Calculations on orthorhombic Al2In3P4Sb (space group Imm2) (uniaxial strain ∥ [100]: -1.6%) with DFT-r2SCAN (remark: without LO-TO splitting) yield a highest zone-center phonon of 417 cm-1.
Calculations on Ba2MgTe2Cl2 (space group I4/mmm) with DFT-r2SCAN (remark: without LO-TO splitting) yield a highest zone-center phonon of 233 cm-1.